Computed values

rev-vdW-DF2//r2SCAN+rVV10 gives the reaction O-SiH3* + H2O2 → O-SiH2(OOH)* + H2 (co-reactant's ligand exchange; following O-H* + SiH3(NiPr2) → O-SiH3* + HNiPr2; the grafted Si is bonded to one O of the surface) on α-cristobalite SiO2(101) surface with a single-silanol density of 4.9 nm⁻² (surface supercell of 1.63 nm²) (remark: not checked against measurements) an adsorption energy before reaction (negative if bound) of -0.69 eV, an overall reaction energy, from separated reactants to separated products of -0.98 eV, an overall reaction energy at the best site found, separated reactants to separated products of -1.25 eV, a reaction energy to the adsorbed product state, referenced to the separated reactants, before desorption of -1.07 eV and a desorption energy of the gaseous product of 0.09 eV.

RPBE//r2SCAN+rVV10 gives the reaction SiHCl3(g) → SiCl3* + H* (dissociative adsorption) at the two atoms of one dimer (bare Ge and bare Ge) on Ge(001)-(2×1) with all other surface sites capped by H (surface supercell of 2.56 nm²) (remark: not checked against measurements) an adsorption energy before reaction (negative if bound) of 0.26 eV and an energy of reaction, from isolated reactants to product of -0.81 eV.

rev-vdW-DF2//r2SCAN+rVV10 gives the etch step (*Si)2(*SiF)SnF + HF(g) → (*Si)2SnF2 + *SiHF (HF breaking the Sn-Si dimer bond; Sn in place of the reacting Si atom) on (100) silicon with a 2×1 dimer reconstruction and every dimer atom singly F-terminated (in-plane cell area of 1.18 nm²) (remark: not checked against measurements) a reactant adsorption energy (negative if bound) of -0.29 eV and a ΔE_rxn from isolated reactants to product of -0.52 eV.

RPBE//r2SCAN+rVV10 predicts that the reaction Al(CH3)3(g) → Al(CH3)2* + CH3* (dissociative adsorption) at two neighbouring top atoms (bare Si and bare Si) on otherwise H-covered (0001) surface of 4H-SiC (surface supercell of 0.98 nm²) (remark: not checked against measurements; its electronic state is in doubt) has an adsorption energy before reaction (negative if bound) of 0.31 eV and an energy of reaction, from isolated reactants to product of -2.18 eV.

RPBE//r2SCAN+rVV10 predicts that the etch step (*N)3Si(NH2) + HF(g) → (*N)2SiF(NH2) + *NH (HF breaking the Si-N back bond, with a neighbouring group of the surface as the proton's relay) on amorphous Si3N4 surface terminated with 4.3 NH2 and 4.3 NH per nm² (reaction site: Si, initial bonds to N: 1.73, 1.73, 1.79 and 1.79 Å, bond broken: 1.79 Å, cell area: 1.16 nm²) (remark: not checked against measurements; one patch of a glass that a learned potential made; one site of one small amorphous model; the surface is metastable, as it has a lower form) has a reactant adsorption energy (negative if bound) of -0.64 eV and a relative energy of the product at the best site found (separated reactants as zero) of -1.67 eV.

RPBE//r2SCAN+rVV10 predicts that the reaction BH3(g) → BH2* + H* (dissociative adsorption) at the two atoms of one dimer (bare Si and bare Si) on clean Si(001)-2×1 with a single Ge atom at the nearest non-bonded equivalent surface site (surface supercell of 2.36 nm²) (remark: not checked against measurements) has an adsorption energy before reaction (negative if bound) of -1.63 eV and an energy of reaction, from isolated reactants to product of -1.59 eV.

RPBE//r2SCAN+rVV10 gives the reaction SiH2(g) + H* → SiH3* (insertion in a surface bond) at a surface Ga atom on hydrogen-covered GaN(0001) (three-quarters of the surface atoms H-terminated, A = 1.05 nm² per cell) (remark: not checked against measurements; a structure isn't fully relaxed) an adsorption energy before reaction (negative if bound) of -1.23 eV and an energy of reaction, from isolated reactants to product of -2.26 eV.

RPBE//r2SCAN+rVV10 gives the reaction O-H* + HfCp2Me2 → O-Hf(C5H5)2Me* + CH4 (first ligand exchange) on hydroxylated monoclinic HfO2(-111) with 2.3 terminal and 2.3 bridging OH/nm² (surface supercell of 1.31 nm²) (remark: not checked against measurements) an adsorption energy before reaction (negative if bound) of 0.52 eV, an overall reaction energy, from separated reactants to separated products of -1.18 eV, an overall reaction energy at the best site found, separated reactants to separated products of -1.31 eV, a reaction energy to the adsorbed product state, referenced to the separated reactants, before desorption of -0.91 eV and a desorption energy of the gaseous product of -0.27 eV.

rev-vdW-DF2//r2SCAN+rVV10 predicts that the reaction PH3(g) → PH2* + H* (dissociative adsorption; PH2 goes to the Ge atom and H to the P atom) at the two atoms of one dimer (bare Ge and bare P) on clean germanium (001) surface with a 2×1 reconstruction (surface supercell of 2.56 nm²) (remark: not checked against measurements; the adsorbed state is at another site) has an adsorption energy before reaction (negative if bound) of -0.87 eV.